compound, system, theory, remark, log10 of the desorption rate constant in s⁻¹ at 200 °C, log10 of the desorption rate constant in s⁻¹ at 300 °C, log10 of the desorption rate constant in s⁻¹ at 400 °C
Rh(cod)Cp adsorbed on Rh(211), "cod: 1,5-cyclooctadiene", detailed balance with unit sticking on optB88-vdW//rev-vdW-DF2, the same calculation in rev-vdW-DF2 missed its lab check on binding energies, -14.5, -8.7, -4.6
SiH3CH3 adsorbed on Si-terminated HfSi(210) (axes b < c < a), -, detailed balance with unit sticking on optB88-vdW//rev-vdW-DF2, the same calculation in rev-vdW-DF2 missed its lab check on binding energies, 4.3, 6.4, 7.9
cyclo-CH2CH2CH2CHCH adsorption structure on Ru(0001), -, detailed balance with unit sticking on rev-vdW-DF2, this method missed its lab check on binding energies, 1.3, 4.2, 6.2
BBr3 adsorbed on Mo(110), -, detailed balance with unit sticking on r2SCAN+rVV10//rev-vdW-DF2, "the same calculation in rev-vdW-DF2 missed its lab check on binding energies; some starts fell apart, so it may be short-lived", 7.0, 8.6, 9.7
SiCl3I adsorbed on Si/Ti-terminated C54-TiSi2(131) (axes a < b < c), -, detailed balance with unit sticking on optB88-vdW//rev-vdW-DF2, "the same calculation in rev-vdW-DF2 missed its lab check on binding energies; an adsorbate has partly split; some starts fell apart, so it may be short-lived", -8.5, -4.3, -1.3
Ir(CH2CHCH2)(CO)3 adsorbed on Ir(111), -, detailed balance with unit sticking on optB88-vdW//rev-vdW-DF2, "the same calculation in rev-vdW-DF2 missed its lab check on binding energies; a bond is so stretched that an adsorbate may be little more than its pieces; a ligand is bound by another atom than usual; some starts fell apart, so it may be short-lived", -19.6, -12.7, -7.8
SiClI3 adsorbate on the Si termination of hexagonal MoSi2(10-11), -, detailed balance with unit sticking on rev-vdW-DF2, this method missed its lab check on binding energies, 10.4, 11.6, 12.3
CH3NCH2/t-WSi2(112) (Si-terminated), -, detailed balance with unit sticking on RPBE//rev-vdW-DF2, the same calculation in rev-vdW-DF2 missed its lab check on binding energies; the surface itself rearranges, 8.8, 10.3, 11.4
Al(CH3)2Cp adsorbed on Al/Sc-terminated Al3Sc(111), -, detailed balance with unit sticking on r2SCAN+rVV10//rev-vdW-DF2, the same calculation in rev-vdW-DF2 missed its lab check on binding energies, 3.7, 6.2, 8.0
adsorbed CH3OH on Ni–Si-terminated NiSi(010) (lattice constants ordered b < a < c), -, detailed balance with unit sticking on rev-vdW-DF2, this method missed its lab check on binding energies, 7.6, 9.0, 10.0
Al/Co-terminated CoAl(110) with adsorbed AlCl2F, -, detailed balance with unit sticking on RPBE//rev-vdW-DF2, "the same calculation in rev-vdW-DF2 missed its lab check on binding energies; some starts fell apart, so it may be short-lived", 5.9, 7.8, 9.1
CH3F* on Cu(111), -, detailed balance with unit sticking on optB88-vdW//rev-vdW-DF2, the same calculation in rev-vdW-DF2 missed its lab check on binding energies, 12.0, 12.3, 12.4